DFT results

Calculations on otavite (cadmium carbonate) (R-3c, rhombohedral) with r2SCAN yield a clamped-ion dielectric permittivity ε(∞) of 3.13, a lowest optical phonon frequency ω_opt(Γ) of 91 cm-1, a highest zone-centre vibrational frequency including the LO shift of 1546 cm-1 and a mean infrared-active phonon frequency of 121 cm-1.
Calculations on the (010) surface plane of In2IrMg (Cmcm, orthorhombic) with r2SCAN yield a work function φ of 3.14 eV.
With phonons at Γ and the response to a field (r2SCAN), we obtain for AgSbTeO6 (P-31c, trigonal) a static relative permittivity supplied to AMSET of 8.8 and an effective phonon energy for polar optical scattering of 40 meV.
Calculations on In3Hg2Ag3Te8 (P-4, tetragonal) with r2SCAN yield a density of 6.30 g/cm^3, a decomposition energy (negative if stable) of 2 meV per atom and a cohesion energy of 2.51 eV/atom.
Calculations on V3Si2O8 (Pc) with r2SCAN+U yield a mean free path at which the normalized cumulative κ_ph reaches 0.5 at 300 K in r²SCAN+U BTE calculations of 87.2 nm, a r2SCAN+U BTE 4ph share of heat-carrying phonon scattering at T = 300 K of 1.5 % and a r2SCAN+U isotope effect P = κ_pure/κ_nat − 1 on the lattice thermal conductivity at 300 K of 0.1 %.
Calculations on Cu2BaTe2 (Pnma, orthorhombic) with r2SCAN+rVV10 yield a modulus of rigidity of 25 GPa and an elastic modulus (E) of 66 GPa.
Calculations on the (110) surface plane of In3Mg2Y (Pmmm, orthorhombic) with r2SCAN yield a surface energy per unit area of 0.63 J/m2.
With r2SCAN, from the optical spectrum, we obtain for Ti5Si4 (P41212, tetragonal) a plasma frequency of the Drude term of 2.11 eV.